## monoclinic SnSeS₄ (P2/m, No. 10), at 8 GPa
r2SCAN+rVV10 results
min. optical phonon freq. at Γ (imag. as negative): 35.29 1/cm